Compound & Space group & Case & Method & Remark & Highest-frequency Γ mode without LO–TO splitting [1/cm] \\
\hline
Al2CuPt & I-4m2 & - & EAM (force field) & without LO-TO splitting & 311 \\
SnGe4 & R3m & uniaxial [0001] strain of +0.8% & GGA-PBEsol & without LO-TO splitting & 271 \\
PtSnS2TeSe & C2/m & +2.4% [010] uniaxial strain, lateral dimensions fixed & r2SCAN+D3(BJ) & without LO-TO splitting & 311 \\
Al3BP4 & Amm2 & - & GGA-PBEsol & without LO-TO splitting & 598 \\
Ba2V2Se2OF2 & I4/mmm & +1.5% uniaxial strain along [100] & SevenNet-0 (machine-learned potential) & not the ground state; without LO-TO splitting & 231 \\
c-Zr3N4 & - & +0.5% biaxial strain parallel to (110) & GGA-PBEsol & without LO-TO splitting & 648 \\
NbLuO4 & Pban & - & SevenNet-0 (machine-learned potential) & without LO-TO splitting & 745 \\
Ga2AlZr6N3 & C2/m & - & MACE-MPA-0 (machine-learned potential) & without LO-TO splitting & 416 \\
Rb2TlI3 & Immm & +0.75% biaxial strain in the (001) plane & PET-OMat-S (machine-learned potential) & without LO-TO splitting & 72 \\
Si7C & Pm & - & GFN1-xTB (tight binding) & without LO-TO splitting & 561 \\
LaK2RbBr6 & R3 & (0001) biaxial strain, ε∥ = +1%, ε⊥ = 0 & GGA-PBEsol & without LO-TO splitting & 159 \\
ZnHgSSe & P3m1 & +2% biaxial strain parallel to (0001) & r²SCAN & without LO-TO splitting & 267 \\
LuRuIn5 & P4/mmm & - & PET-MAD-S 1.6 (machine-learned potential) & without LO-TO splitting & 203 \\
PdMoZrHf & P4mm & - & SevenNet-0 (machine-learned potential) & doubtful: it relaxed to a cell whose proportions differ from the given one's by over 8%; without LO-TO splitting & 169 \\
PbGe3Si & Imm2 & keeping the SnGe3Si lattice & PET-OMAD-S (machine-learned potential) & without LO-TO splitting & 457 \\
InAgAu2 & C2/m & - & SevenNet-0 (machine-learned potential) & without LO-TO splitting & 115 \\